{"compound": "clean W(110)", "system": "reaction Hf(NMe2)4 → C8H23HfN4* + H* (by C-H scission; Hf(NMe2)4 = tetrakis(dimethylamido)hafnium) at a full inhibitor layer of acetone (bound by acetone → C3H5O* + ½ H2; 4.7 per nm²), 1.48 nm² slab cell, gas phase at 10 Pa", "method": "transition-state theory on r2SCAN+rVV10", "remark": "not checked against measurements; an unconfirmed saddle; with estimated vibrations", "log10 of the first-order pre-exponential factor for reaction of the adsorbed species in s⁻¹ at 250 °C": 8.5, "log10 of the first-order rate constant for reaction of the adsorbed species, in s⁻¹, at 250 °C": -8.1}